First-principles data

Task: estimate the rev-vdW-DF2 result for the reaction N2H4* → NH2NH* + H* on Ir(211) precovered with 1.8 CH2CHCH2 per nm² (1.09 nm² cell) (remark: not checked against measurements).
Answer: reaction energy relative to isolated adsorbed species, without coadsorbate interactions -0.71 eV

Task: estimate the RPBE//rev-vdW-DF2 result for the reaction Si3H8* → SiH3SiH2* + SiH3* on Si-terminated tetragonal MoSi2(112) precovered with 14.5 F per nm² (1.24 nm² cell) (remark: not checked against measurements; the surface itself rearranges; the layer rearranges into a lower form than its reference; the layer rearranges into a higher form than its reference, and a lower one may exist; an adsorbed state may be short-lived; the layer has a lower arrangement that the search missed; may include a further rebuilding of the surface).
Answer: reaction energy relative to isolated adsorbed species, without coadsorbate interactions 1.55 eV